According to r2SCAN on r2SCAN+rVV10 geometries, a slab model of the orthorhombic Pca21 ZrO$_2$ (101) surface (free-standing, 8 cation layers) (bulk P along [001], HF surface density of 3 per 37 Å² on each of the two faces) (remark: not checked against measurements) has an energy of the parent bulk crystal relative to the bulk monoclinic (P21/c) phase of 50.0 meV per cation.